First-principles data

Q: What does PBEsol on HSE06 geometries give for the (V_Si–Se_Si) defect complex in diamond cubic Si (charge -1, spin 1/2, about Cs symmetry, nucleus: Si with 4 Si at 2.37 to 2.43 Å, 2.43 Å from the atom with the most spin, mean of 2 alike) (remark: not a gapped ground state in this method; sensitive to the k-mesh; rough, as it's sensitive to the k-mesh; the isotropic part lacks core polarization)?
A: The isotropic ²⁹Si hyperfine coupling a is -23.3 MHz and the axial ²⁹Si hyperfine coupling b (A∥ = a + 2b) is -3.52 MHz.